Computed values

crystal; symmetry; theory; band centre from the valence band top (filled shells, As 4s) [eV]; electrons per atom (filled shells, As 4p); band centre from the valence band top (filled shells, As 4p) [eV]
CaZnSnAs2; Cmc21; DFT-r2SCAN; -10.66; 4.4; -2.50